r²SCAN+rVV10 gives rhombohedral LaCuO3 (R-3c, No. 167) a density of 7.32 g/cm³, an energy above competing phases of -50 meV/atom and a cohesive energy of 5.72 eV/atom. DFT (r2SCAN) predicts that NaTlMnI4 (I-4) has a density of 3.91 g/cm³, an energy above competing phases of 73 meV/atom and a cohesive energy of 2.55 eV/atom. DFT (r2SCAN) gives monoclinic AgIrF7 (C2, No. 5) a density of 4.83 g/cm³, an energy above competing phases of 21 meV/atom and a cohesive energy of 3.34 eV/atom. r²SCAN+rVV10 gives tetragonal Ho5O5BrCl4 (P4/ncc, No. 130) a density of 6.35 g/cm³ and an energy above competing phases of 41 meV/atom. DFT-PBE predicts that tetragonal MnFeIr2 (P4/mmm, No. 123) has a density of 15.56 g/cm³, an energy above competing phases of 30 meV/atom, a cohesive energy of 6.06 eV/atom and a states at Fermi level of 0.78 per eV per atom. DFT (r2SCAN) gives MgNbAu2Sn2 (I-42d) a density of 9.50 g/cm³, an energy above competing phases of 133 meV/atom and a cohesive energy of 3.78 eV/atom. r²SCAN+U predicts that V(PO4)Cl (C2/c) has a density of 3.14 g/cm³ and an energy above competing phases of 33 meV/atom. DFT (r2SCAN) predicts that Rh2MnAl (Fm-3m) has a density of 8.79 g/cm³, an energy above competing phases of -13 meV/atom, a cohesive energy of 5.27 eV/atom and a states at Fermi level of 0.47 per eV per atom. r²SCAN+rVV10 predicts that orthorhombic TlCd2AuTe3 (Cmcm, No. 63) has a density of 7.68 g/cm³, a cohesive energy of 2.67 eV/atom and a states at Fermi level of 0.029 per eV per atom. r²SCAN+rVV10 predicts that orthorhombic CsCaThCl7 (Cmcm, No. 63) has a density of 3.72 g/cm³, an energy above competing phases of 45 meV/atom and a cohesive energy of 4.45 eV/atom. r²SCAN+U gives monoclinic K3MnO3 (P2_1/c, No. 14) a density of 2.89 g/cm³. r²SCAN+rVV10 gives B2 RbF a density of 4.64 g/cm³, an energy above competing phases of 30 meV/atom and a cohesive energy of 3.74 eV/atom. In the lab, RbF (NaCl structure, Fm-3m) shows a cohesive energy of 3.8 eV per atom. In the lab, RbF (rock salt, Fm-3m) shows a density of 3.843 g/cm³ (polycrystal). DFT-PBE predicts that K2PdCl6 (P21/c) has a density of 2.63 g/cm³, an energy above competing phases of -93 meV/atom and a cohesive energy of 2.76 eV/atom. DFT (r2SCAN) gives hexagonal Mg2VB6 (P6/mmm, No. 191) a density of 3.47 g/cm³, a cohesive energy of 5.39 eV/atom and a states at Fermi level of 0.24 per eV per atom. r²SCAN+D4 predicts that orthorhombic BiCdO2Br (Cmcm, No. 63) has a density of 7.54 g/cm³. r²SCAN+U gives Na2NiFeO4 (P2/m) a density of 4.53 g/cm³, an energy above competing phases of 21 meV/atom and a states at Fermi level of 0.28 per eV per atom. r²SCAN+rVV10 gives tetragonal CsAu4Sb2 (I4/mmm, No. 139) a density of 8.86 g/cm³, an energy above competing phases of 106 meV/atom, a cohesive energy of 3.23 eV/atom and a states at Fermi level of 0.29 per eV per atom. DFT-PBE gives tetragonal PbI2 (I4_1/amd, No. 141) a density of 5.14 g/cm³, an energy above competing phases of 51 meV/atom and a cohesive energy of 2.48 eV/atom. Experiment gives PbI2 (P-3m1) a cohesive energy of 2.02 eV per atom (heats of formation). Experiment gives PbI2 (hexagonal (brucite type), P-3m1) a density of 6.16 g/cm³. DFT (r2SCAN) predicts that norsethite BaMg(CO3)2 (R-3m, No. 166) has a density of 3.86 g/cm³, an energy above competing phases of 2 meV/atom and a cohesive energy of 5.93 eV/atom. Measurements on BaMg(CO3)2 (norsethite, R32) find a density of 3.837 g/cm³ (single crystal, natural). DFT (r2SCAN) gives fcc ScH3 a density of 2.98 g/cm³, an energy above competing phases of 114 meV/atom, a cohesive energy of 3.25 eV/atom and a states at Fermi level of 0.19 per eV per atom. DFT (r2SCAN) predicts that Cs3InSn4 (Pmn21) has a density of 4.17 g/cm³ and a cohesive energy of 2.50 eV/atom. DFT (r2SCAN) gives hexagonal MgRh6As4 (P-6m2, No. 187) a density of 9.02 g/cm³, an energy above competing phases of 139 meV/atom, a cohesive energy of 4.62 eV/atom and a states at Fermi level of 0.40 per eV per atom. r²SCAN+rVV10 predicts that trigonal ScZr2ICl6 (P312, No. 149) has a density of 3.54 g/cm³, an energy above competing phases of 52 meV/atom and a cohesive energy of 4.58 eV/atom. DFT (LDA) predicts that monoclinic Mn2RhO6 (C2/m, No. 12) has a density of 5.90 g/cm³ and a states at Fermi level of 0.33 per eV per atom.